Simulation summary

tungsten oxide (WO3) [P21/c], tungsten-site gallium
functional: G₀W₀@r2SCAN + r2SCAN relaxation energies
remark: a charge may not be stable; the host's gap is unsure; the carriers probably lie mostly on the host's atoms; not converged with the cell's size; not checked against measurements
(+2/+1) level relative to the valence band maximum: 0.93 eV

gaseous FeCl3
functional: PBE0-D3(BJ)
magnitude of the dipole moment: 0.00 D
energy of the highest-lying occupied molecular orbital: -9.17 eV
theoretical HOMO-LUMO energy gap: 4.22 eV
E_ZPE: 9.7 kJ/mol
S°(298 K): 342 J/(mol K)
harmonic wavenumber of the strongest infrared band: 475 1/cm

one Y atom on a substrate-free 1T-PtS2 single layer with an isolated S vacancy in the upper atomic plane of S
functional: RPBE on r2SCAN+rVV10 geometries
remark: not checked against measurements
through-plane migration barrier across the sheet from the deepest site: 2.02 eV

reaction Ta(N(CH3)2)(NH2)* → Ta(N(CH3)2)(NH)* + H* on N-terminated ε-TaN(10-11)
functional: RPBE//rev-vdW-DF2
activation energy from the adsorbed reactant: 0.60 eV

amorphous HfO2 surface with a starting OH density of 6.7 nm⁻², of which 0.8 nm⁻² has been replaced by bromine, periodic surface cell, 1.20 nm² in area
functional: RPBE//r2SCAN+rVV10
remark: one patch of a glass that a learned potential made
surface-modification-induced change in vacuum level relative to the electrostatic potential at the slab center: 0.72 eV

neutral Ca atom interacting with a neutral Sc atom in vacuum, ΔE = E_pair − ΣE_atom, lowest electronic state identified
functional: scalar-relativistic Hartree-Fock
remark: not checked against measurements
pair interaction energy at an interatomic distance of 0.5 Å: 904.8 eV
pair interaction energy at an interatomic distance of 0.6 Å: 545.2 eV
pair interaction energy at an interatomic distance of 0.7 Å: 335.6 eV
pair interaction energy at an interatomic distance of 0.8 Å: 206.8 eV
pair interaction energy at an interatomic distance of 0.9 Å: 133.9 eV
pair interaction energy at an interatomic distance of 1 Å: 92.58 eV

CH3 dissociation into CH2 and H on HfSi(210)
functional: non-spin-polarized r2SCAN+rVV10//rev-vdW-DF2 in VASP
remark: the same calculation in rev-vdW-DF2 missed its lab check; these minima needn't be the lowest
forward Eb with the local minimum just ahead of the TS on the path as initial state: 0.902 eV
reverse reaction barrier, Eb,rev, from the minimum reached by downhill relaxation from the TS to the product side: 1.043 eV

diamond cubic Si [Fd-3m], substitutional nickel atom, net spin moment: 1 μB for charge +1, 0 μB for charge 0
functional: DD-r2SCAN
remark: the spin is unsure; a lower electronic state was found; such barriers missed their lab check, and real ones can be far lower
electron capture barrier from Marcus theory (initial charge state +1): 1.39 eV
Marcus barrier height for hole trapping at the defect with charge 0: 0.00 eV

amorphous In-Ga mixed oxide with a molar In-to-Ga ratio of 1:2, O atom (bonded to 2 In and 1 Ga; 3.94 Å from the defect) at interstitial H (charge -1; as H on metal; nearest metals In at 1.8 Å, Ga at 2.1 Å, Ga at 3.1 Å, Ga at 3.4 Å and Ga at 3.7 Å)
functional: HSE06 on r2SCAN geometries
remark: such values missed their lab check; a learned potential made the glass; usually not the lowest form at this charge
¹⁷O quadrupolar coupling constant C_Q: 5.91 MHz

yttrium germanide (YGe3) [Cmcm], at the r2SCAN equilibrium geometry, lattice constants ordered c < a < b
functional: r2SCAN + Boltzmann transport with a constant relaxation time
remark: this method missed its lab check on Hall coefficients for a constant mean free path; so anisotropic that a polycrystal's value can lie far from the mean
ordinary low-field Hall coefficient RH for B ∥ a at 295 K (negative for electrons): -1.89 ×10⁻¹⁰ m³/C
ordinary low-field Hall coefficient RH for B ∥ b at 295 K (negative for electrons): 0.343 ×10⁻¹⁰ m³/C
low-field ordinary Hall coefficient RH at 295 K for B ∥ c: 1.84 ×10⁻¹⁰ m³/C
ordinary ⟨RH⟩ (295 K, B → 0, orientation average): 0.099 ×10⁻¹⁰ m³/C

*MoCl5 → *MoCl4 + *Cl on CH3*-precovered Mo(110), 7.1 CH3* nm⁻², slab area 1.12 × 10⁻¹⁴ cm² per cell
functional: RPBE//rev-vdW-DF2
remark: the layer rearranges into a higher form than its reference, and a lower one may exist; the reactant is unbound in this method, so this means little
activation energy from the adsorbed reactant: 0.29 eV

gas-phase ion-pair formation e⁻ + Ge(OH)(hfac) → Ge(OH)⁺ + hfac⁻ + e⁻, hfac: hexafluoroacetylacetonato
functional: PBE0-D3(BJ)//ωB97X-D3(BJ)
remark: not checked against measurements
reaction threshold energy from thermochemistry at 0 K: 7.09 eV